Calculated properties

Crystal & Space group & Functional & Result \\
\hline
K2MgV3F12 & C2/m & HSE & maximum magnitude of the atomic-sphere moment μ(V) 1.90 μB \\
orthorhombic Ti$_{2}$TlF$_{7}$ & Cmmm, No. 65 & HSE & maximum magnitude of the atomic-sphere moment μ(Ti) 0.73 μB \\
rhombohedral CrTlK$_{2}$I$_{6}$ & R$\bar{3}$, No. 148 & HSE & maximum magnitude of the atomic-sphere moment μ(Cr) 3.23 μB \\
rhombohedral PuCo$_{2}$CsCl$_{8}$ & R32, No. 155 & HSE & maximum magnitude of the atomic-sphere moment μ(Pu) 4.71 μB; maximum magnitude of the atomic-sphere moment μ(Co) 2.57 μB \\